## NiZn2O4 (space group Imma), neutral O vacancy (next to 2 Ni and 2 Zn), 28-atom cell, from the pure elements
HSE06 results
remark: doubtful: it includes the strain energy of another functional's geometry
defect formation energy: 0.26 eV

## Au4InP10 (space group R3m), neutral N interstitial, 30-atom cell, from the pure elements
PBEsol results
defect formation energy: 1.47 eV

## CuSrGe (space group No. 194), Ge_Cu[0] defect, 24-site supercell, all Δμ = 0 relative to the elemental phases
SevenNet-l3i5 (machine-learned potential) results
defect formation energy: -0.75 eV

## GaZnMn2 (space group No. 123), B_i[0] defect, 32-site supercell, all Δμ = 0 relative to the elemental phases
PBEsol results
defect formation energy: 0.56 eV

## Ca4SnP (space group P4/mmm), neutral Sn vacancy, 24-atom cell, from the pure elements
HSE06 results
remark: doubtful: it includes the strain energy of another functional's geometry
defect formation energy: 3.39 eV

## AlIn4P4Sb (space group No. 8), Al_i[0] defect, 30-site supercell, all Δμ = 0 relative to the elemental phases
PBEsol+D3(BJ) results
remark: doubtful: it includes the strain energy of another functional's geometry
defect formation energy: 1.78 eV

## W2MoCrN4 (space group P-6m2), neutral C interstitial, 32-atom cell, from the pure elements
r2SCAN results
remark: doubtful
defect formation energy: 3.73 eV

## Ni3CoZr2Si4 (space group No. 115), Co_Zr[0] defect, 40-site supercell, all Δμ = 0 relative to the elemental phases
PBEsol results
defect formation energy: 4.03 eV

## Al4Ga3P7 (space group No. 146), Al_i[0] defect, 28-site supercell, all Δμ = 0 relative to the elemental phases
SCAN+rVV10 results
remark: doubtful: it includes the strain energy of another functional's geometry
defect formation energy: 4.26 eV

## SnZn4GeO8 (space group No. 12), Sn_Zn[0] defect (6-fold site), 28-site supercell, all Δμ = 0 relative to the elemental phases
PBEsol results
defect formation energy: 2.50 eV

## VWS3Se (space group No. 156), v_V[0] defect (next to 3 S and 3 Se), 36-site supercell, all Δμ = 0 relative to the elemental phases
PET-OMat-S (machine-learned potential) results
remark: doubtful: it includes the strain energy of another functional's geometry
defect formation energy: 3.83 eV

## TcF2Cl2 (space group No. 65), V_Tc[0] defect, 30-site supercell, all Δμ = 0 relative to the elemental phases
rVV10 results
defect formation energy: 5.75 eV

## Ti3ZrN (space group No. 221), V_Ti[0] defect, 40-site supercell, all Δμ = 0 relative to the elemental phases
SG4 results
remark: doubtful: it includes the strain energy of another functional's geometry
defect formation energy: 3.79 eV

## Ga2Zn3Sr (space group No. 191), V_Zn[0] defect, 36-site supercell, all Δμ = 0 relative to the elemental phases
r2SCAN+SOC results
remark: doubtful: it includes the strain energy of another functional's geometry
defect formation energy: 0.57 eV

## PtLaAs (space group No. 194), V_As[0] defect, 36-site supercell, all Δμ = 0 relative to the elemental phases
HSE06 results
remark: doubtful: it includes the strain energy of another functional's geometry
defect formation energy: 3.82 eV

## Ta2Pt9Al (space group P4/mmm), neutral Pt vacancy (site 2 of 4), 24-atom cell, from the pure elements
BLYP results
remark: doubtful: it includes the strain energy of another functional's geometry
defect formation energy: 0.30 eV

## Pd6ScLa (space group No. 123), Sc_La[0] defect, 32-site supercell, all Δμ = 0 relative to the elemental phases
r2SCAN results
defect formation energy: -0.10 eV

## TiSn3S7Se (space group R3m), neutral S vacancy (site 3 of 3), 24-atom cell, from the pure elements
SCAN+rVV10 results
remark: doubtful: it includes the strain energy of another functional's geometry
defect formation energy: 1.51 eV

## CoIrSc2 (space group No. 225), V_Co[0] defect, 32-site supercell, all Δμ = 0 relative to the elemental phases
PET-OMat-S (machine-learned potential) results
defect formation energy: 0.73 eV

## CdHgZn2Se4 (space group Pm), neutral Zn vacancy (site 2 of 2), 32-atom cell, from the pure elements
rev-vdW-DF2 results
remark: doubtful: it includes the strain energy of another functional's geometry
defect formation energy: 2.63 eV

## KAs4O6Br (space group No. 191), Br_i[0] defect, 36-site supercell, all Δμ = 0 relative to the elemental phases
BLYP+D3 results
remark: doubtful: it includes the strain energy of another functional's geometry
defect formation energy: 2.21 eV

## Sc3Rh2PdGa3 (space group P31m), neutral Ga-on-Rh antisite, 27-atom cell, from the pure elements
PET-OMat-S (machine-learned potential) results
defect formation energy: 0.42 eV

## Sc2Bi3SbTe9 (space group P1), neutral Te vacancy (site 4 of 9), 30-atom cell, from the pure elements
r2SCAN+D3(BJ)-ATM results
defect formation energy: 1.69 eV

## Au3Bi5Sb (space group P31m), neutral B interstitial, 27-atom cell, from the pure elements
HSE06 results
remark: doubtful: it includes the strain energy of another functional's geometry
defect formation energy: 2.07 eV